Simulation summary

Task: estimate the r2SCAN meta-GGA result for AuIr$_{2}$Hf (space group P4/mmm).
Answer: interband ε2 (3 eV) 31 and interband ε2 (5 eV) 12

Task: estimate the r2SCAN+rVV10 result for RhBi$_{2}$S$_{4}$Cl (space group C2/m).
Answer: mean Bader charge (Bi) 1.40 e, mean Bader charge (Rh) 0.62 e, mean Bader charge (S) -0.68 e and mean Bader charge (Cl) -0.69 e

Q: What does r2SCAN+U give for CoSnO3 (space group R3c)?
A: The hole mass (in the ab plane) is 4.8 m_e and the hole mass (along c) is 4.7 m_e.

Q: What does r2SCAN meta-GGA give for Pd$_{3}$CaP (space group P4/nmm)?
A: The mean Bader charge (Ca) is 1.46 e, the mean Bader charge (Pd) is -0.37 e and the mean Bader charge (P) is -0.33 e.